With PET-OMat-S (machine-learned potential), we obtain for the (10-10) surface of 1T-RhTe2 (P-3m1) (10.2 Å film) a surface energy of 0.59 J/m2.
With PBEsol, we obtain for tetragonal Ba$_3$ZnP$_2$S(110) surface (P4/mmm, no. 123) (6.6 Å film) (remark: doubtful: it includes the strain energy of another functional's geometry) a surface energy of 0.42 J/m2.
Calculations on trigonal PtNi$_2$Si$_6$(11$\bar{2}$0) surface (P$\bar{3}$m1, no. 164) (5.9 Å film) with PBE yield a surface energy of 1.14 J/m2.
Calculations on the (11-20) surface of NaBiSSe (R3m) (8.2 Å film) with PET-OMat-S (machine-learned potential) yield a surface energy of 0.32 J/m2.
With PET-OMat-S (machine-learned potential), we obtain for the (10-10) surface of wurtzite ZnS (P63mc) (6.7 Å film) a surface energy of 0.36 J/m2.
With revPBE, we obtain for the (100) surface of TlInBi2 (Pmma) (7.2 Å film) (remark: doubtful: it includes the strain energy of another functional's geometry) a surface energy of 0.17 J/m2.
Calculations on orthorhombic Pb$_2$SnSeTe$_2$(100) surface (Imm2, no. 44) (8.9 Å film) with r2SCAN yield a surface energy of 0.25 J/m2.
Calculations on tetragonal BaNiS$_2$(100) surface (P4/nmm, no. 129) (6.6 Å film) with PBEsol (remark: doubtful: it includes the strain energy of another functional's geometry) yield a surface energy of 0.77 J/m2.
With r2SCAN, we obtain for trigonal AlBNP(11$\bar{2}$0) surface (P3m1, no. 156) (6.3 Å film) a surface energy of 1.39 J/m2.
With PBEsol, we obtain for rhombohedral BiSb$_3$(11$\bar{2}$0) surface (R3m, no. 160) (8.8 Å film) a surface energy of 0.40 J/m2.
With PW91, we obtain for trigonal Si$_2$CGe(11$\bar{2}$0) surface (P3m1, no. 156) (6.9 Å film) (remark: doubtful: it includes the strain energy of another functional's geometry) a surface energy of 0.30 J/m2.
With PBE+D3(BJ), we obtain for rhombohedral NaBiS$_2$(11$\bar{2}$0) surface (R$\bar{3}$m, no. 166) (4.1 Å film) (remark: doubtful: it includes the strain energy of another functional's geometry) a surface energy of 0.56 J/m2.
With PET-MAD-S 1.6+D3(BJ) (machine-learned potential), we obtain for orthorhombic AgInS$_2$(010) surface (Pna2$_1$, no. 33) (8.2 Å film) a surface energy of 0.52 J/m2.
Calculations on hexagonal HfZrN$_2$(11$\bar{2}$0) surface (P$\bar{6}$m2, no. 187) (7.9 Å film) with PBEsol (remark: doubtful: it includes the strain energy of another functional's geometry) yield a surface energy of 2.78 J/m2.
With MACE-MPA-0 (machine-learned potential), we obtain for tetragonal CaPd$_2$Si$_2$(100) surface (I4/mmm, no. 139) (6.2 Å film) a surface energy of 1.01 J/m2.
With PET-OMAD-S (machine-learned potential), we obtain for rhombohedral ZrTiGe$_2$(11$\bar{2}$0) surface (R$\bar{3}$m, no. 166) (3.8 Å film) a surface energy of 1.82 J/m2.
With r2SCAN, we obtain for the (0001) surface of Li2AgP (P63/mmc) (11.5 Å film) (remark: doubtful: it includes the strain energy of another functional's geometry) a surface energy of 0.51 J/m2.
With PBEsol, we obtain for monoclinic CSi$_7$(010) surface (Cm, no. 8) (3.6 Å film) a surface energy of 1.04 J/m2.
With LDA, we obtain for orthorhombic ZrTiSi$_2$(100) surface (Pmn2$_1$, no. 31) (7.4 Å film) (remark: doubtful: it includes the strain energy of another functional's geometry) a surface energy of 2.20 J/m2.
With PBE, we obtain for tetragonal ScNbO$_4$(001) surface (I4$_1$/a, no. 88) (8.0 Å film) a surface energy of 0.62 J/m2.
With PBEsol, we obtain for tetragonal CsMnP(100) surface (P4/nmm, no. 129) (9.5 Å film) a surface energy of 0.58 J/m2.
With MACE-MPA-0 (machine-learned potential), we obtain for orthorhombic Ni$_3$Sn(100) surface (Pmmn, no. 59) (6.4 Å film) a surface energy of 1.49 J/m2.
Calculations on the (010) surface of NbVAs4 (Cm) (5.0 Å film) with PET-OMat-S (machine-learned potential) yield a surface energy of 1.35 J/m2.
With PBE, we obtain for rhombohedral NaCrSe$_2$(11$\bar{2}$0) surface (R$\bar{3}$m, no. 166) (3.8 Å film) a surface energy of 0.41 J/m2.
Calculations on tetragonal Co$_2$Pd(110) surface (I4/mmm, no. 139) (9.2 Å film) with MEAM (force field) yield a surface energy of 2.15 J/m2.
With r2SCAN, we obtain for trigonal AlBNSb(11$\bar{2}$0) surface (P3m1, no. 156) (6.8 Å film) a surface energy of 0.24 J/m2.
Calculations on orthorhombic ZrTiSi$_4$(010) surface (Pmmn, no. 59) (5.4 Å film) with LDA yield a surface energy of 1.98 J/m2.
With PET-MAD-S 1.6 (machine-learned potential), we obtain for rhombohedral In(0001) surface (R$\bar{3}$m, no. 166) (9.8 Å film) a surface energy of 0.32 J/m2. In experiments on In (I4/mmm), the mean surface energy is 0.674 J/m² (high temperature, near melting point).
Calculations on the (110) surface of YScInN3 (I4mm) (7.1 Å film) with PBE yield a surface energy of 0.84 J/m2.
With SevenNet-l3i5 (machine-learned potential), we obtain for hexagonal PtPb(11$\bar{2}$0) surface (8.6 Å film) a surface energy of 0.59 J/m2.
With EAM (force field), we obtain for the (0001) surface of alpha-Zr (P63/mmc) (12.8 Å film) a surface energy of 1.53 J/m2. Experimentally, Zr (α (hcp), P63/mmc) has a mean surface energy of 1.9 J/m².
Calculations on the (100) surface of InGa2As3 (Imm2) (8.1 Å film) with revPBE+D3(BJ) (remark: doubtful: it includes the strain energy of another functional's geometry) yield a surface energy of 0.85 J/m2.